Computed values

the reaction Si(CH3)(OC(CF3)(CHC(CF3)(O)))* → hfac* + SiCH3* on Ru(0001), hfac: hexafluoroacetylacetonate by r2SCAN+rVV10//rev-vdW-DF2 (remark: not checked against measurements) → reaction energy relative to isolated adsorbed species, without coadsorbate interactions -0.07 eV
the reaction CH2C(O)CHC(CH2)O* + O* → CH2C(O)CHC(CH)O* + OH* on Mo(321) by r2SCAN+rVV10//rev-vdW-DF2 (remark: not checked against measurements) → reaction energy relative to isolated adsorbed species, without coadsorbate interactions 0.00 eV